cubic RuTiAl2 (Fm-3m), using the RuNiAl2 cell parameters; MACE-MPA-0 (machine-learned potential); C11 222.7 GPa; C12 277.9 GPa; C44 161.9 GPa
bcc Co; DFT-PBEsol (remark: doubtful: the cell is unstable against strain in DFT); C11 222.2 GPa; C12 248.3 GPa; C44 165.6 GPa
matlockite-type YOCl, using the PrOCl cell parameters; PET-OMat-S (machine-learned potential); C11 93.41 GPa; C12 22.40 GPa; C13 23.25 GPa; C33 -17.56 GPa; C44 -4.37 GPa
rhombohedral NbCu (R-3m); SevenNet-l3i5 (machine-learned potential); C11 133.2 GPa; C12 124.7 GPa; C13 56.54 GPa; C33 295.7 GPa; C44 47.10 GPa
RbZn2AsS (I-4m2); PBE+D3(BJ)+U (remark: doubtful: the cell is unstable against strain in DFT); C11 71.81 GPa; C12 31.03 GPa; C13 15.17 GPa; C33 94.97 GPa; C44 -3.32 GPa
BaCaO2 (R-3m); PBE+D3(BJ) (remark: doubtful: the cell is unstable against strain in DFT); C11 61.27 GPa; C12 23.15 GPa; C13 26.42 GPa; C33 152.5 GPa; C44 -42.33 GPa
CeBC (I4mm); PET-OMat-S (machine-learned potential); C11 129.1 GPa; C12 64.35 GPa; C13 6.79 GPa; C33 322.9 GPa; C44 -7.93 GPa
CdAuAlS4 (R3m); MACE-MPA-0 (machine-learned potential) (remark: doubtful: it relaxed to a cell whose proportions differ from the given one's by over 8%); C11 97.94 GPa; C12 66.95 GPa; C13 52.61 GPa; C33 74.14 GPa; C44 8.01 GPa